Within HSE06, an ultrathin sheet of PbFI is found to have a CBM depth below vacuum of 3.98 eV.

A sheet of ScSbSe3 was studied in LAK (remark: doubtful), where its CBM depth below vacuum equals 5.12 eV.

Within HSE06@PBE, a sheet of HfSn2S6 (+4.8% biaxial strain in its plane) is found to have a CBM depth below vacuum of 5.54 eV.

An ultrathin sheet of Ga4TeSeS2 (uniaxial strain of +1.5% parallel to the shortest primitive vector, no Poisson relaxation) was studied in PBEsol (remark: doubtful), where its CBM depth below vacuum equals 4.22 eV.

An ultrathin sheet of gadolinium iodide was studied in HISS, where its CBM depth below vacuum equals 3.70 eV.

A sheet of ScSb3Se4Te2 (+2% uniaxial strain in its plane, at right angles to a shortest lattice vector) was studied in LAK (remark: doubtful), where its CBM depth below vacuum equals 4.58 eV.

Within PBEsol, an ultrathin sheet of SnGeS3 (in-plane εxx = εyy = +1%) is found to have a CBM depth below vacuum of 3.83 eV.

Within N12-SX, a sheet of Ge2SeTe (-1.5% biaxial strain in its plane) (remark: doubtful: it relaxed to a cell whose proportions differ from the given one's by over 8%) is found to have a CBM depth below vacuum of 3.13 eV.

Within HISS, an ultrathin sheet of WMoS3Se (in-plane uniaxial ε = +1%, ⊥ shortest lattice translation) (remark: doubtful) is found to have a CBM depth below vacuum of 4.32 eV.

An ultrathin sheet of antimony trisulfide (uniaxial strain εxx = +1.6%, x ∥ shortest lattice vector) was studied in PBEsol+D3, where its CBM depth below vacuum equals 4.38 eV.

Within r2SCAN, an ultrathin sheet of ordered HfSe0.75Te1.25 (in-plane εxx = εyy = +0.75%) is found to have a CBM depth below vacuum of 4.73 eV.

An ultrathin sheet of InSbGeTe4 was studied in vdW-DF (remark: doubtful), where its CBM depth below vacuum equals 4.27 eV.

Within WC, an ultrathin sheet of tungsten disulfide (in-plane εxx = εyy = +1%) is found to have a CBM depth below vacuum of 3.90 eV.

An ultrathin sheet of GeBiSbSe4 was studied in PBEsol, where its CBM depth below vacuum equals 4.84 eV.

Within mTASK, a sheet of Ga2Si2P3Br3 (remark: doubtful) is found to have a CBM depth below vacuum of 3.14 eV.

An ultrathin sheet of chromium(III) oxychloride (in-plane uniaxial ε = +0.5%, ⊥ shortest lattice translation) was studied in LAK, where its CBM depth below vacuum equals 4.90 eV.